r²SCAN gives orthorhombic AlSc<sub>6</sub>N<sub>7</sub> in Immm, #71 (-1.6% (001) biaxial strain) a lowest optical phonon at the zone centre (negative if imaginary) of 114.3 cm⁻¹.
PBEsol gives orthorhombic TaV in Cmmm, #65 (same cell size and shape as VMo) a density of states within about 0.2 eV of the Fermi level of 1.486 states/eV per atom, a mean Fermi velocity of 4.469 10⁵ m/s, a Drude plasma energy (mean over directions) of 8.565 eV and a resistivity times mean free path, ρλ (mean over directions) of 3.698 10⁻¹⁶ Ω m².
r²SCAN gives triclinic WScMg<sub>2</sub>S<sub>3</sub>O<sub>3</sub> in P1, #1 a lowest optical phonon at the zone centre (negative if imaginary) of 108.8 cm⁻¹.
r²SCAN gives orthorhombic GeSi<sub>3</sub>O<sub>8</sub> in Pmmm, #47 an elastic Debye temperature of 1062 K.